| Crystal | Symmetry | Case | Functional | Work of adhesion to GaN(10−10) by a learned potential, on a structure that it relaxed and DFT didn't [J/m²] | Wetting ratio with GaN(10−10) by a learned potential, on a structure that it relaxed and DFT didn't | Energy of the interface with GaN(10−10) by a learned potential, on a structure that it relaxed and DFT didn't [J/m²] |
|---|---|---|---|---|---|---|
| hexagonal TiCrAs | P-62m | partner: GaN(10-10) | a learned potential, on a structure that it relaxed and DFT didn't | 1.95 | 0.42 | 2.45 |